Calculated properties

DFT-r2SCAN run on intermetallic Y2InSn (space group P21/m) finished: C11 = 134 GPa, C12 = 31.5 GPa, C13 = 38.9 GPa, C22 = 120 GPa, C23 = 48.7 GPa, C33 = 105 GPa
DFT-r2SCAN run on Ho2Ni2Pb (space group Cmmm) finished: C11 = 104 GPa, C12 = 70.3 GPa, C13 = 83.3 GPa, C22 = 139 GPa, C23 = 51.9 GPa, C33 = 109 GPa
DFT-r2SCAN run on intermetallic Sc4Ir2CuZn (space group R-3m) finished: C11 = 204 GPa, C12 = 100 GPa, C13 = 89.8 GPa, C33 = 214 GPa, C44 = 42.1 GPa, C14 = -13.7 GPa
r2SCAN+U run on magnesium indium tungsten oxide (MgIn6WO12) (space group P-1) finished: C44 = 67.6 GPa, C55 = 68.5 GPa, C66 = 69.5 GPa, C14 = -8.9 GPa, C15 = -3.6 GPa, C16 = -27.7 GPa